First-principles data

Q: What does DFT (r2SCAN) give for triclinic ordered In0.25Ga0.5Al0.25Sb (No. 1)?
A: The lattice parameter a is 4.422 angstrom, the b-axis lattice constant is 7.654 angstrom and the c-axis lattice parameter is 7.662 angstrom.

Q: What does DFT-PBEsol give for In substituting for Zr in ZrNbO4 (P-4m2) (1 in 4)?
A: The lattice parameter a is 3.550 angstrom, the c-axis lattice parameter is 5.148 angstrom, the average of the 4 shortest interatomic distances from the doping site is 2.102 angstrom and the change in average atomic volume is 1.267 %.

Q: What does DFT-PBEsol give for a Sb dopant on a Si site (SbSi) (site 2 of 6) in rhombohedral ordered Sn0.25Si0.75 (No. 160) (1 of 24 replaced)?
A: The lattice parameter a is 4.079 angstrom, the c-axis lattice parameter is 39.50 angstrom, the average of the 4 shortest interatomic distances from the doping site is 2.681 angstrom and the change in average atomic volume is 1.723 %.

Q: What does rev-vdW-DF2 give for a Sb dopant on a Mo site (SbMo) (next to 6 Se) in hexagonal MoSeTe (No. 187) (1 of 8 replaced)?
A: The lattice parameter a is 3.517 angstrom, the c-axis lattice parameter is 13.29 angstrom, the average of the 6 shortest interatomic distances from the doping site is 2.734 angstrom and the change in average atomic volume is 3.974 %.